Calculations on butane adsorbed on bare Cu(111) (coverage 1.14 × 10¹⁴ cm⁻², molecular state) with rev-vdW-DF2 (remark: the same calculation in r2SCAN+rVV10 missed its lab check) yield an E$_{ads}$ (negative for stable adsorption) of -0.40 eV. Calculations on TiCl$_4$(ads) on bare β-phase Ga$_2$O$_3$(010) (coverage 0.73 × 10¹⁴ cm⁻², molecular state) with RPA@PBEsol//r2SCAN+rVV10 (remark: not checked against measurements; partly dissociated, with a bond stretched by over 18%; the surface is metastable, as it has a lower form; a bond of the surface opens) yield an E$_{ads}$ (negative for stable adsorption) of -3.07 eV. Calculations on SiCl$_3$CH$_3$ adsorbed at the Ni-terminated (100) face of δ-Ni$_2$Si, with axes b < a < c with rev-vdW-DF2 (remark: this method missed its lab check) yield an adsorption energy (negative values indicate binding) of -1.05 eV and a formation energy referenced to gas-phase CH$_4$, SiH$_4$, HCl and H$_2$ of -3.43 eV. Calculations on ZnEt2 adsorbed on fluorinated α-Al2O3(0001), with 15.3 bridging F per nm² (coverage 0.73 × 10¹⁴ cm⁻², molecular state) with ωB97M-V//r2SCAN+rVV10 (remark: not checked against measurements) yield an E$_{ads}$ (negative for stable adsorption) of -0.43 eV. With RPA+rSE@PBEsol//r2SCAN+rVV10, we obtain for EtSH adsorbed on bare Ge(100), with buckled dimers (p(2×2)) (coverage 0.78 per nm², intact) (remark: this method missed its lab check) an E$_{ads}$ (negative for stable adsorption) of -1.07 eV. Calculations on ring fragment cyclo[C(CHCH$_3$)CHCHCHCH] adsorbed on the Si-terminated NiSi$_2$(111) facet with rev-vdW-DF2 (remark: this method missed its lab check) yield an adsorption energy (negative values indicate binding) of -2.21 eV and a ΔE$_f$ [CH$_4$(g)/H$_2$(g) reference] of 6.07 eV. With ωB97M-V//r2SCAN+rVV10, we obtain for XeF2 adsorbed on α-cristobalite SiO2(101) with 4.9 single silanols per nm² (coverage 0.61 per nm², intact) (remark: the same calculation in r2SCAN+rVV10 missed its lab check; at best metastable, as a reacted form is lower in r2SCAN+rVV10) an E$_{ads}$ (negative for stable adsorption) of -0.63 eV. With rev-vdW-DF2, we obtain for SiH$_3$(NiPr$_2$) on clean Mo(110) (coverage 0.89 × 10¹⁴ cm⁻², molecular state) (remark: the same calculation in r2SCAN+rVV10 missed its lab check; at best metastable, as a reacted form is lower in r2SCAN+rVV10) an E$_{ads}$ (negative for stable adsorption) of -2.79 eV.